{"formula": "TiOCl", "sg": "No. 59", "xc": "r²SCAN+U+rVV10", "rms vibrational amplitude of Cl in the a direction at 298 K [angstrom]": 0.093, "square root of the b-axis mean-square displacement of Cl at 298 K [angstrom]": 0.164, "rms thermal displacement of Cl atoms parallel to c at 298 K [angstrom]": 0.100}